monoclinic InGaZnO4 (P2/m), Si-for-Ga substitution complexed with interstitial O, Ga and Zn ordered in rows, charge +1, C1 but nearly Cs symmetry, atom: the defect's O, with 1 O, 1 Si and 1 In as neighbours by DFT-r2SCAN -> largest eigenvalue of the on-site force-constant matrix (all other atoms held fixed) 33.2 eV/Å², on-site force constant along the intermediate principal axis (all other atoms fixed) 22.1 eV/Å², on-site IFC (softest axis, other atoms fixed) 4.93 eV/Å²
the reaction CH3CH2C(O)CHCHCHCH* → CH3CH2C(O)CCHCHCH* + H* on Co(0001) by harmonic transition-state theory on rev-vdW-DF2 (remark: this method missed its lab check on barriers) -> lg(k_fwd/s⁻¹) at 200 °C 7.9, lg(k_fwd/s⁻¹) at 300 °C 8.8, lg(k_fwd/s⁻¹) at 400 °C 9.5, log10 of the backward rate constant in site⁻¹ s⁻¹ at 300 °C and unit coverages 6.5
hydroxylated wurtzite ZnO(0001) with 5.6 bridging OH per nm², after replacing 5.5 OH per nm² by Br, simulation cell with a 1.08 nm² cross-section parallel to the surface by r²SCAN+rVV10 (remark: from a provisional projection; the polar slab has an unscreened field) -> Br-Zn ICOHP (avg.), added Br attached to 2 Zn -1.54 eV, mean BO(Br–Zn) by ICOBI, added Br bonded to 2 Zn 0.27
tetragonal (P42/nmc) Hf0.5Zr0.5O2 with Ta on 6.25% of the cation sites and N on 3.12% of the anion sites, stress-free, one quasi-random Hf15Zr15Ta2O62N2 cell by DFT-PBEsol (remark: the same calculation in r2SCAN+rVV10 missed its lab check; the cell is held, and may deform if free; functionals disagree widely) -> average clamped static dielectric constant 61.2, smallest principal component of the clamped static dielectric tensor 20.0, intermediate principal static dielectric constant (strain-clamped) 71.9, maximum principal static dielectric constant, strain-clamped 91.8
L10 TiGa (P4/mmm), DFT-r2SCAN optimised crystal structure by r²SCAN + Boltzmann transport with a constant mean free path (remark: this method missed its lab check) -> normal Hall coefficient at 295 K (low field along a, negative for n-type conduction) -0.339 ×10⁻¹⁰ m³/C, low-field ordinary Hall coefficient R_H at 295 K for B ∥ c -0.325 ×10⁻¹⁰ m³/C, direction-averaged initial slope dρ_H/dB of the ordinary Hall resistivity at 295 K (negative if electron-like) -0.334 ×10⁻¹⁰ m³/C
Al (Fm-3m), Si on Al's site by DFT-PBEsol (remark: this method missed its lab check) -> triply degenerate eigenvalue of the elastic dipole tensor (> 0 for dilatation of the crystal) -1.3 eV
monoclinic HfO2 (P2_1/c), C-for-O substitution complexed with a H interstitial, at the O site with 3 Hf neighbors (average distance 2.08 Å), spin moment 1 μB in the +2 charge state and 0 μB in the +1 charge state by DD-r²SCAN (remark: it has rearranged away from the named sites; one charge is never the lowest (negative U)) -> (+2/+1) double donor level above the valence band 2.95 eV, (+2/+1) double donor level below the conduction band 3.63 eV
amorphous indium gallium zinc oxide with an atomic ratio of In:Ga:Zn = 2:1:2, In atom (bonded to 5 O at 2.08 to 2.28 Å), non-defective cell, melt-quench realization 2 by LAK on r²SCAN geometries (remark: such values missed their lab check, which had only other elements; a learned potential made the glass) -> ¹¹⁵In quadrupolar coupling constant C_Q -230 MHz
Mg and Ti co-doped wurtzite AlN (16.7% and 16.7% of cation sites, respectively), zero pressure, one Al32Mg8Ti8N48 SQS by r²SCAN+rVV10 -> (Z*_11 + Z*_22)/2 of N, mean, with axis 3 along c -2.64 e, average Born effective charge of N, ∥ c -2.82 e
dissociation of adsorbed SiClI2 into adsorbed SiClI and an adsorbed I atom on Si-terminated PtSi(011) (axes b < a < c) by harmonic transition-state theory on r²SCAN+rVV10//rev-vdW-DF2 (remark: the same calculation in rev-vdW-DF2 missed its lab check on barriers; a bond is so stretched that an adsorbate may be little more than its pieces; further bonds break past the saddle) -> lg(k_fwd/s⁻¹) at 200 °C 12.0, lg(k_fwd/s⁻¹) at 300 °C 12.1, lg(k_fwd/s⁻¹) at 400 °C 12.2
c-BAs, migration of the N interstitial, path: the lowest for long-range travel, charge -1 by DFT-HSE06 (remark: a rival form or path lies close; not checked against measurements) -> volume of migration, defined as +∂E_m/∂p 1.0 Å³, lowest slope of migration energy vs. tensile biaxial strain in the (001) plane among hop orientations -32 meV/%, highest slope of migration energy vs. tensile biaxial strain in the (001) plane among hop orientations -6 meV/%, lowest (signed) strain coefficient of the migration energy among orientations, under uniaxial tension along [110] -126 meV/%, highest change in migration barrier per unit tensile strain over all orientations, uniaxial stress along [110] 94 meV/%
N-for-O substitution in amorphous In-Zn oxide with 2 In to every 1 Zn, charge +1, as N bonded to an O, with O bonded to In at 2.08 Å, In at 2.11 Å, and N bonded to Zn at 2.01 Å, Zn at 2.07 Å, In at 2.16 Å by DFT-r2SCAN (remark: a learned potential made the glass) -> d_O-N 1.517 angstrom, highest harmonic vibrational frequency of the defect atoms (host fixed) 767 cm⁻¹, Bader charge on that O atom -0.91 e, Bader charge on that N atom -0.84 e